Calculated properties

When Na0.5CoO2 (alloy, Pmmn) is measured, the ordered moment is 0.34 μB (for Co, Co1 site (larger moment), low temperature, neutron diffraction). When NaCo2O4 in P21/m is calculated with DFT-PBEsol (remark: the magnetic order is undecided), the site magnetic moment (max.) is 0.40 μ_B, the μ0M is 0.00 T, the magnitude of the spin polarization at the Fermi level is 0.0 % and the energy gain of the FM state over the most stable alternative spin configuration is -1 meV per magnetic atom.

When Ta₄CN₃ in P6₃/mmc is calculated with DFT (r2SCAN), the atomic volume is 10.8 Å^3/atom.

When KMnCl3 in P6322 is calculated with r2SCAN+U, the atomic volume is 30.1 Å^3/atom.

We ran DFT-PBE on Ba₂SmBiO₆ in P2₁/c (remark: 4f moments left out) and found that its magnetic moment per atom is 0.00 μB/atom.

When LaCuP in P-6m2 is calculated with DFT (LDA), the atomic volume is 18.9 Å^3/atom.

When NaMgSi in P4/nmm is calculated with DFT-PBE, the density is 1.77 g cm⁻³, the decomposition energy ΔEd (compound minus competing phases) is 130 meV atom⁻¹, the E_coh per atom is 2.33 eV atom⁻¹ and the Fermi-level density of states is 0.62 per eV per atom.

We ran DFT (r2SCAN) on La3Pd4Zn4 in Immm and found that its magnetic moment per atom is 0.00 μB/atom.

When MgZr₂In₇ in P4/m is calculated with DFT (r2SCAN), the density is 7.49 g cm⁻³, the decomposition energy ΔEd (compound minus competing phases) is 52 meV atom⁻¹, the E_coh per atom is 3.23 eV atom⁻¹ and the Fermi-level density of states is 0.40 per eV per atom.

We ran DFT (r2SCAN) on La₃W₂N₇ in I4/mmm and found that its atomic volume is 13.7 Å^3/atom.

We ran DFT-PBEsol on YPtAs in P6₃mc and found that its calculated energy band gap is 0.00 eV.

When K₂NaMnF₆ in I4/mmm is calculated with constrained RPA (on PBEsol's bands without spin), the U_cRPA (frontier d bands) is 6.7 eV, the JH (cRPA, frontier d bands) is 0.51 eV, the U/W (cRPA, frontier d bands) is 4.90 and the ratio of the intersite electron-transfer energy cost to the hopping-induced orbital broadening is 43.69.

When MgHgO₂ in R-3m is calculated with DFT (r2SCAN), the magnetic moment per atom is 0.00 μB/atom.

We ran an independent-particle absorption spectrum (r2SCAN+rVV10, shifted to HSE06's gap) on LiPbF3 in P63 (gap: HSE06, wavelength: 589, thickness: 500) and found that its calculated blueshift of the optical absorption onset from the electronic band gap is 0.00 eV, its polarization-dependent absorption edge shift is 0.33 eV, its α at λ = 589 nm is 0.00 per μm, its theoretical maximum solar cell efficiency for a film 500 nm thick is 0.0 %, its optical constant n at 589 nm is 1.80 and its refractive-index anisotropy at 589 nm is 0.021.

We ran r2SCAN+U+rVV10 on VI2 in Pnnm and found that its magnetic moment per atom is 1.00 μB/atom.

We ran HSEsol on BaAg₂As₂ in I4/mmm and found that its magnetic moment per atom is 0.00 μB/atom.

When Rb₂PdI₅ in C2/m is calculated with DFT (r2SCAN), the density is 4.34 g cm⁻³, the decomposition energy ΔEd (compound minus competing phases) is 14 meV atom⁻¹ and the E_coh per atom is 2.46 eV atom⁻¹.

We ran r2SCANh on sodium yttrium sulfide in R-3m and found that its calculated Eg^dir is 4.18 eV, its density is 3.23 g cm⁻³ and its decomposition energy ΔEd (compound minus competing phases) is -164 meV atom⁻¹.

When SiH4 in I-43m is calculated with DFT-PBE, the density is 0.56 g cm⁻³, the decomposition energy ΔEd (compound minus competing phases) is 4 meV atom⁻¹ and the E_coh per atom is 2.72 eV atom⁻¹.

We ran DFT-PBE on rubidium calcium bromide in Pnma and found that its formation enthalpy is -1.97 eV atom⁻¹.

When TcBe₂ in P6₃/mmc is calculated with DFT-PBE, the atomic volume is 9.7 Å^3/atom.

We ran DFT (r2SCAN) on Os₂SiB₂ in Cmmm and found that its density is 13.59 g cm⁻³, its decomposition energy ΔEd (compound minus competing phases) is 576 meV atom⁻¹, its E_coh per atom is 6.44 eV atom⁻¹ and its Fermi-level density of states is 0.33 per eV per atom.

When LaYCu₆S₈ in Cm is calculated with DFT (r2SCAN), the magnetic moment per atom is 0.00 μB/atom.

When monoclinic scandium oxyfluoride is calculated with r2SCANh, the calculated Eg^dir is 6.18 eV, the density is 3.89 g cm⁻³ and the decomposition energy ΔEd (compound minus competing phases) is -27 meV atom⁻¹.

When TlGdMg2O5 in Cmcm is calculated with hybrid DFT (HSE06), the calculated Eg^dir is 3.32 eV.

We ran DFT (r2SCAN) on Tb₂Ir₂CuAl in C2/m (remark: 4f moments left out) and found that its magnetic moment per atom is 0.00 μB/atom.

We ran DFT (r2SCAN) on EuRhH2 in P4/mmm and found that its K0 is 94 GPa.

When Mn2VO4 in Cm is calculated with r2SCAN+U, the site magnetic moment (max.) is 4.15 μ_B, the μ0M is 0.89 T and the energy gain of the FM state over the most stable alternative spin configuration is -17 meV per magnetic atom.

We ran DFT-PBE on TbCoGa in Pnma and found that its G-modulus is 28.9 GPa and its Young modulus is 79 GPa.

When Ba₂IrH₂ in I4/mmm is calculated with r2SCAN+D3, the magnetic moment per atom is 0.00 μB/atom.

We ran DFT (r2SCAN) on Li₅PSe in P4/mmm and found that its density is 2.26 g cm⁻³, its decomposition energy ΔEd (compound minus competing phases) is 57 meV atom⁻¹ and its E_coh per atom is 2.99 eV atom⁻¹.

We ran DFT (r2SCAN) on LaRhPtGeSi in P4/nmm and found that its density is 9.68 g cm⁻³, its decomposition energy ΔEd (compound minus competing phases) is -17 meV atom⁻¹, its E_coh per atom is 5.83 eV atom⁻¹ and its Fermi-level density of states is 0.37 per eV per atom.

When CaZnTl in P-6m2 is calculated with DFT (r2SCAN), the calculated energy band gap is 0.00 eV.